Simulation summary

When Al₃Cu₂Rh [P-3m1] is calculated with DFT-PBEsol, the elastic stiffness c33 is 309.8 GPa, the elastic stiffness c44 is 53.50 GPa, the polycrystalline Poisson's ratio ν (Hill average) is 0.320, the vL (polycrystal) is 6.082 km s⁻¹, the transverse elastic wave velocity in the polycrystal is 3.131 km s⁻¹ and the ΘD (elastic) is 444.1 K. We ran DFT-PBEsol on a (001)-oriented film of MgCaF₄ (about 8 Å thick (on the ordered crystal's own axes), with Br for the outermost F) and found that its average distance from each atom to its closest neighbor is 2.076 angstrom, its thickness between the outermost atoms is 8.972 angstrom and its nearest-neighbour distance from a substitution site to the rest of the slab is 2.554 angstrom. We ran DFT-PBEsol on the (101) surface of rutile SnO2 [P42/mnm] (5.3 Å film) and found that its electron affinity (EA) is 6.42 eV. In the lab, SnO2 (P42/mnm) shows an electron affinity of 4.8 eV. We ran r²SCAN+D3(BJ) on Zr incorporated on the Mg sublattice in Mg₂Si [Fm-3m] (3.85% Zr) and found that its computed ε(lowest unoccupied) − ε(highest occupied) is 0.000 eV.